DFT results

Within r²SCAN, a Zn atom (bonded to 4 O; 2.91 Å from the defect) at an O vacancy holding one H (charge +1; as H on metal; the missing O was bonded to 1 Ga and 3 Zn; nearest metals Ga at 1.8 Å, Zn at 1.9 Å, Zn at 2.9 Å, Zn at 3.1 Å and Ga at 3.3 Å) in amorphous InGaZnO4 (cooled at 3 K/ps) (remark: not checked against measurements; a learned potential made the glass; includes a lasting rearrangement of the glass; without the cell's charged background, about 0.2 eV higher per unit of positive charge; with the core hole its sign may differ) is found to have an initial-state Zn 1s binding-energy shift (relative to its element's mean in the defect-free film) of 0.42 eV and an initial-state Zn 1s binding-energy shift (relative to the same atom without the defect) of 0.23 eV.